DFT results

Q: What does DFT (LDA) give for ordered Sn0.5Ge0.5 (space group Pmm2)?
A: The density of states N(E) averaged over approximately E_F ± 0.2 eV is 0.106 states/eV per atom.